First-principles data

With PET-MAD-S 1.6+D3(BJ) (machine-learned potential), we obtain for CuHg2BSe3S (P1, #1) an energy of mixing from CuHg2BS4 and CuHg2BSe4 in the I-4 structure of 1.800 meV/atom.